Calculated properties

[r2SCAN on r2SCAN+rVV10 geometries] dehydrated a-SiO₂ surface carrying free OH groups (1.4 per nm²) alongside strained, exposed Si atoms, C atom (bonded to 3 H and Si; C-Si 1.84 Å) of intact adsorbed SiMe3(OEt), adsorbed at a surface density of 0.69 × 10¹⁴ per cm² (remark: one small patch, and a learned potential made the glass; the surface is metastable, as it has a lower form): Bader charge of C (ground state) = -0.78 e, Bader charge of C (with the core hole, counting its charge) = -1.43 e, adsorbate's gain of Bader electrons with the core hole (which overstates the charge transfer) = 0.07
[r2SCAN on r2SCAN+rVV10 geometries] clean (0001) surface of ruthenium, C atom (in C5H5Co; bonded to H, 2 C and Co; one of 5 alike) of the adsorbed product of the step Co(C5H5)(CO)* → Co(C5H5)* + CO* (earlier: CoCp(CO)2 dissociates at its bond to CO), adsorbed at a surface density of 0.99 × 10¹⁴ per cm² (remark: not fully relaxed in its magnetic state; may be in another magnetic state; the product may have lower forms): Bader charge of C (ground state) = -0.13 e, Bader charge of C (with the core hole, counting its charge) = -1.24 e, adsorbate's gain of Bader electrons with the core hole (which overstates the charge transfer) = 0.80